Calculated properties

clean (110) surface of tungsten in comparison with amorphous SiO2 bearing 4.1 OH per square nanometer, initial uptake of HfCl4 after the inhibitor pentanenitrile (100 Pa; a layer with a one-molecule gap in each cell wherever it stays), precursor at 10 Pa | transition-state theory on r2SCAN+rVV10 (no better than guessing on published processes) (remark: this method missed its lab check on sticking probabilities; first steps on ideal surfaces, not a film's selectivity; one patch of a glass that a learned potential made; the slab has a lower form; this approach missed its lab check on selectivity; uptake on W(110) may be too high) | orders of magnitude by which uptake on W(110) is faster than on SiO2 at 150 °C 0.0 | orders of magnitude by which uptake on W(110) is faster than on SiO2 at 250 °C 0.0 | orders of magnitude by which uptake on W(110) is faster than on SiO2 at 350 °C 0.0